{"formula": "Ba2BeH6", "sg": "C2", "xc": "PET-MAD, harmonic (on a structure that the potential relaxed and DFT didn't)", "lowest optical phonon at Γ (negative if imaginary) by a learned potential [cm⁻¹]": -17, "highest phonon at Γ without the LO shift by a learned potential [cm⁻¹]": 1785, "lowest phonon among the waves that double the cell (negative if imaginary) by a learned potential [cm⁻¹]": -104, "most imaginary phonon (negative, or 0 if there is none) by a learned potential [cm⁻¹]": -104, "top of the phonon spectrum by a learned potential [cm⁻¹]": 1829}